Computed values

r²SCAN gives a complex of a S atom occupying a C lattice site and a Si-on-C antisite in 4H-carborundum (4H polytype, charge 0, C1 symmetry, atom: the defect's Si, with 4 Si as neighbours) an on-site force constant along the stiffest axis (all other atoms fixed) of 30.1 eV/Å², an on-site force constant along the intermediate principal axis (all other atoms fixed) of 28.1 eV/Å² and a smallest eigenvalue of the on-site force-constant matrix with all other atoms held fixed of 25.7 eV/Å².

r²SCAN gives a complex of a N atom occupying an O lattice site and a Ta atom occupying a Zr lattice site in monoclinic zirconium oxide (charge -1, at a 4-fold site of O, C1 symmetry, atom: the defect's N, with 1 Ta, 3 Zr and 1 O as neighbours) an on-site force constant along the stiffest axis (all other atoms fixed) of 21.1 eV/Å², an on-site force constant along the intermediate principal axis (all other atoms fixed) of 14.5 eV/Å² and a smallest eigenvalue of the on-site force-constant matrix with all other atoms held fixed of 11.7 eV/Å².

r²SCAN predicts that N on O's site next to Zn on Sn's site in rutile SnO2 (P42/mnm) (charge +3, C1 symmetry, atom: the defect's N, with 2 O as neighbours) has an on-site force constant along the stiffest axis (all other atoms fixed) of 49.0 eV/Å², an on-site force constant along the intermediate principal axis (all other atoms fixed) of 46.2 eV/Å² and a smallest eigenvalue of the on-site force-constant matrix with all other atoms held fixed of 5.64 eV/Å².

r²SCAN gives a complex of a Ca atom occupying a Hf lattice site and a N atom occupying an O lattice site in monoclinic hafnium dioxide (#14) (charge +3, at a 3-fold site of O, C1 symmetry, atom: the defect's N, with 3 O and 3 Hf as neighbours) (remark: the structure may be metastable in r2SCAN) an on-site force constant along the stiffest axis (all other atoms fixed) of 37.7 eV/Å², an on-site force constant along the intermediate principal axis (all other atoms fixed) of 26.4 eV/Å² and a smallest eigenvalue of the on-site force-constant matrix with all other atoms held fixed of 19.8 eV/Å².

r²SCAN predicts that C on O's site next to N on O's site in alpha-Al2O3 (R-3c) (charge +2, C1 symmetry, atom: the defect's N, with 1 C, 4 Al and 1 O as neighbours) has an on-site force constant along the stiffest axis (all other atoms fixed) of 35.8 eV/Å², an on-site force constant along the intermediate principal axis (all other atoms fixed) of 27.9 eV/Å² and a smallest eigenvalue of the on-site force-constant matrix with all other atoms held fixed of 17.3 eV/Å².

r²SCAN gives a Li atom occupying an In lattice site in bixbyite indium sesquioxide (charge 0, C2 symmetry, atom: the defect's Li, with 6 O as neighbours) an on-site force constant along the stiffest axis (all other atoms fixed) of 3.87 eV/Å², an on-site force constant along the intermediate principal axis (all other atoms fixed) of 2.89 eV/Å² and a smallest eigenvalue of the on-site force-constant matrix with all other atoms held fixed of 1.48 eV/Å².

r²SCAN predicts that a complex of a Ga-on-As antisite and a S atom occupying an As lattice site in zinc-blende gallium(III) arsenide (#216) (charge -1, Cs symmetry, atom: the defect's S, with 4 Ga as neighbours) has an on-site force constant along the stiffest axis (all other atoms fixed) of 7.50 eV/Å², an on-site force constant along the intermediate principal axis (all other atoms fixed) of 6.59 eV/Å² and a smallest eigenvalue of the on-site force-constant matrix with all other atoms held fixed of 5.24 eV/Å².

r²SCAN predicts that a complex of an Al atom occupying an Y lattice site and an O monovacancy in cubic yttrium(III) oxide (#206) (charge -2, C1 symmetry, atom: the defect's Al, with 2 O as neighbours) has an on-site force constant along the stiffest axis (all other atoms fixed) of 17.4 eV/Å², an on-site force constant along the intermediate principal axis (all other atoms fixed) of 12.3 eV/Å² and a smallest eigenvalue of the on-site force-constant matrix with all other atoms held fixed of 7.29 eV/Å².